First-principles data

spinel ZnFe2O4 | BLYP | energy of formation -1.4 eV/atom; vs experimental value: formation enthalpy -279.8 kcal/mol (298 K)